{"compound": "ordered Ga0.5Al0.5Sb", "space_group": "Pca2_1", "system": "(110) surface, 10.6 Å thin film", "method": "rev-vdW-DF2", "EA [eV]": 4.3}